Computed values

compound; symmetry; theory; mass per unit volume [g/cm³]; mean distance to the closest neighbouring atom [Å]; lattice parameter a [Å]; b-axis lattice constant [Å]; c lattice constant [Å]; interaxial angle β in the conventional cell [degrees]
Co1 Ge4 Pd1 Ru2; #6; PBEsol; 9.519; 2.419; 5.733; 3.117; 6.424; 90.30